Computed values

compound  method  chlorine–silicon bond length in the adsorbate [Å]  silicon–bromine bond length in the adsorbate [Å]
surface-bound SiBr₂Cl₂ on silicon-terminated Mo₅Si₃(110)  rev-vdW-DF2  2.04  2.21